ωB97M-V//ωB97X-D3(BJ) gives anion dissociation (Sn(SiCl3)Cl3⁻ → Sn(SiCl3)Cl2⁻ + Cl, gas phase) (remark: not checked against measurements) a 0 K dissociation energy of 2.07 eV.